Simulation summary

At the r2SCAN meta-GGA level, Ca2[B3O4(OH)4]Cl (P21/c) shows an electron band mass of 0.58 m_0.
According to r2SCAN+U+rVV10, FeCoCl4 (P-42c, No. 112) has a mean atomic volume of 24.6 Å^3/atom.
At the r2SCAN+rVV10 level, VZrSe4 (C2/m, No. 12) shows an orbital-resolved DOS at EF for Zr 4d (eV⁻¹ per Zr atom) of 0.083, an orbital-resolved DOS at EF for V 3d (eV⁻¹ per V atom) of 0.55 and an orbital-resolved DOS at EF for Se 4p (eV⁻¹ per Se atom) of 0.23.
According to r2SCAN + SOC, Be5Pt (F-43m, No. 216) has a spin splitting ΔEVB of 40 meV and a SOC-induced conduction-band spin splitting of 210 meV.